Computed values

According to PET-OMat-S+D3(BJ) (machine-learned potential), SrAl2S4 in Cccm has an E_f of -1.58 eV atom⁻¹.